Simulation summary

* In$_{3}$AuSn (Cm, no. 8): PBE density of states within about 0.2 eV of the Fermi level 0.465 states/eV per atom
* LiFeS$_{2}$ (P$\bar{3}$m1, no. 164): LDA density 3.933 g/cm³, mean distance to the nearest neighbour 2.315 Å, lattice constant a 3.341 Å, lattice constant c 5.542 Å, mean distance from the Fe site to its 6 nearest neighbours 2.248 Å
* ordered Sn$_{0.5}$Ge$_{0.5}$S$_{0.5}$Se$_{0.5}$ (Pm, no. 6), [010]–[100] shear strain: +0.75%: HSE06@PBE computed band gap 1.0 eV
* WReS$_{2}$Te$_{2}$ (P$\bar{6}$m2, no. 187), P = 6 GPa: LDA computed band gap 0.0 eV
* LuScInN$_{3}$ (Imm2, no. 44): PET-OMAD-S (machine-learned potential) volume 12 Å³ per atom
* Ba$_{2}$PbTi$_{3}$O$_{9}$ (P$\bar{3}$m1, no. 164): PBEsol elastic Debye temperature 569.5 K
* Mg$_{2}$PdAg (P4/mmm, no. 123), under biaxial strain of +2.4% in the (110) plane: PBE (remark: without LO-TO splitting) highest zone-center phonon frequency 257 cm⁻¹
* La3Ti2N3O4 (I-4m2), -2% uniaxial strain along [110]: MACE-MPA-0 (machine-learned potential) volume 13 Å³ per atom
* NbTi$_{4}$N$_{5}$ (R$\bar{3}$m, no. 166): PET-OMAD-S (machine-learned potential) shear modulus (Hill average) 155.7 GPa, Young's modulus (Hill average) 393.9 GPa, elastic constant C11 475.3 GPa, elastic constant C12 155.9 GPa, elastic constant C13 206.3 GPa, elastic constant C33 428.6 GPa
* ordered Cd$_{0.5}$Zn$_{0.5}$Te (P3m1, no. 156), under biaxial strain of -2.4% in the (0001) plane: HSE06 computed band gap 1.5 eV
* LuAlP$_{2}$ (P3m1, no. 156): PET-OMAD-S (machine-learned potential) bulk modulus 67 GPa
* Fe$_{6}$TeSe$_{5}$ (R32, no. 155): MACE-MPA-0 (machine-learned potential) (remark: doubtful: it relaxed to a cell whose proportions differ from the given one's by over 8%) volume 16 Å³ per atom
* V$_{2}$W$_{3}$ (C2/m, no. 12): PBEsol shortest distance from V to its first shell of neighbours 2.589 Å, longest distance from V to its first shell of neighbours 3.089 Å
* BSbO$_{4}$ (I4$_{1}$/amd, no. 141): r2SCAN+D3(BJ) formation energy -1.8 eV per atom
* ordered HgSe$_{0.5}$Te$_{0.5}$ (R3m, no. 160): PBEsol volume 32 Å³ per atom
* Cd$_{3}$ZnPbSeTe$_{4}$ (C222, no. 21), with the lattice vectors of Cd$_{3}$ZnHgSeTe$_{4}$: r2SCAN mean distance to the nearest neighbour 2.686 Å, mean distance from the Pb site to its 4 nearest neighbours 3.030 Å
* ordered W$_{0.25}$Mo$_{0.75}$O$_{3}$ (Pm, no. 6), [100] axis strained by +1.5%, remaining dimensions unchanged: rVV10 mean distance to the nearest neighbour 1.783 Å, shortest distance from Mo to its first shell of neighbours 1.689 Å, longest distance from Mo to its first shell of neighbours 2.225 Å
* CdSb$_{2}$SnS$_{6}$, isolated sheet: PBEsol mean distance to the nearest neighbour 2.447 Å, height between the outermost atoms 3.676 Å, lattice constant a 6.599 Å, mean distance from the Sb site to its 4 nearest neighbours 2.451 Å
* ordered Zn$_{0.5}$Hg$_{0.5}$Br$_{2}$, isolated sheet, biaxially strained in plane by +2.4%: HSE06@PBE ionization potential 7.6 eV
* MnCrF4 (Cmmm): r2SCAN largest spin moment on one atom 4.188 μB
* theta-Al2O3 (C2/m), +2.4% uniaxial strain along [001]: PBEsol computed smallest direct gap 4.795 eV [experimental value: unstrained Al2O3 (α, R-3c): band gap 8.8 eV (direct)]
* K$_{6}$ZnTe$_{4}$ (P6$_{3}$mc, no. 186), with the lattice vectors of K$_{6}$CdTe$_{4}$: PBE+D3(BJ) computed smallest direct gap 1.517 eV
* LiHgB2C2 (P-3m1), at 6 GPa: PBE+D4 volume 10 Å³ per atom
* Ga$_{3}$AlPBi$_{3}$ (Cm, no. 8): PBEsol (remark: doubtful: it includes the strain energy of another functional's geometry) formation energy 0.0 eV per atom
* ZrCl$_{4}$ (P2/c, no. 13), [001]–[010] shear strain: +1.2%: LDA energy relative to the unstrained cell 0.144 meV/atom, shear stress 0.152 GPa
* B2 CoFe: PBEsol (remark: doubtful) mean Fermi velocity 3.423 10⁵ m/s
* Sr$_{4}$CrMo$_{2}$O$_{12}$ (P1, no. 1): PBE+U lattice constant a 5.634 Å, lattice constant b 5.683 Å, lattice constant c 9.733 Å
* ordered Cu$_{2}$Sb$_{0.25}$As$_{0.75}$ (Amm2, no. 38), under biaxial strain of +0.5% in the (010) plane: r2SCAN lattice constant a 3.841 Å, lattice constant b 7.656 Å, lattice constant c 11.93 Å, density 8.092 g/cm³, mean distance to the nearest neighbour 2.496 Å, shortest distance from Cu to its first shell of neighbours 2.474 Å
* InAl2Sb3 (P3m1): PBE density 4.590 g/cm³, mean distance to the nearest neighbour 2.721 Å, lattice constant a 4.498 Å, lattice constant c 11.03 Å, mean distance from the Sb site to its 4 nearest neighbours 2.757 Å
* ordered In$_{0.5}$Ga$_{0.5}$Se$_{0.5}$Te$_{0.5}$ (Ima2, no. 46): LDA mean electron effective mass 0.21 electron masses
* Hf$_{3}$Cr$_{3}$C$_{4}$ (P3m1, no. 156): MACE-MPA-0 (machine-learned potential) lowest optical phonon at the zone centre (negative if imaginary) -59.52 cm⁻¹
* fluorite-type Al$_{2}$Cu, P = 10 GPa: PBE+D3 computed band gap 0.0 eV [experimental value: Al2Cu (Al2Cu type, I4/mcm) at ambient pressure: band gap 0 eV (a metal, no gap)]